Simulation summary

MACE-MPA-0 (machine-learned potential) predicts that a Si-on-Sb substitution (Si_Sb) in GaSb (1 in 16) has an energy of substitution of 0.62 eV. HSE06 hybrid DFT predicts that a neutral Sr vacancy defect (v_Sr) in tetragonal SrZn₂AlSi (#107) (25-atom cell, from the pure elements) (remark: doubtful: it includes the strain energy of another functional's geometry) has an E_f of 3.18 eV. r2SCAN meta-GGA predicts that a (10-10) film of Ta2Nb (about 12 Å thick ({211} on the underlying cubic axes)) has a WF of 3.90 eV. DFT (PBEsol) gives a (0001) slab of rhombohedral Cr₃Fe (#166) (5.6 Å film) (remark: doubtful) a WF of 4.01 eV. HSE06 hybrid DFT predicts that triclinic SrI₄ (#2) has an a-axis lattice constant of 6.357 Å, a unit-cell edge length b of 8.969 Å and a lattice parameter c of 9.352 Å. PBEsol+DMFT gives a Re-on-W substitution (Re_W) (next to 8 W) in cubic W₃Mo (#225) (1 in 24) a largest paramagnetic-state d-shell local moment at long times of 0.085 Bohr magnetons and a highest instantaneous on-site magnetic moment of the d electrons of 1.711 Bohr magnetons. vdW-DF3-opt2 predicts that a (110) slab of tetragonal BSi₂P (#122) (12.3 Å film) (remark: doubtful: it includes the strain energy of another functional's geometry) has a surface energy of 1.99 J/m2. mBEEF predicts that a (010) slab of triclinic AuGaTe₃ (#2) (12.8 Å film) has an EA of 4.77 eV. DFT (PBEsol) predicts that MgAg2SnSe4 (I-42m) has a ΔHf of -0.44 eV per atom. HSE12s predicts that a (100) slab of monoclinic BaVAs₂O₈ (#12) (8.2 Å film) (remark: doubtful: this k-mesh is coarse for a metal) has an EA of 5.52 eV. MACE-MPA-0 (machine-learned potential) predicts that tetragonal Ru₃RhAl₄ (#123) has a bulk modulus of 195 GPa. r2SCAN meta-GGA gives a (100) slab of PdNi₄ (about 7 Å thick ({211} on the underlying cubic axes), with Pt for the outermost Ni) an average DOS within approximately ±0.2 eV of the Fermi level of 0.914 states/eV per atom, a DOS spin polarization near EF of -59.25 % and a maximum local spin moment of 0.983 Bohr magnetons.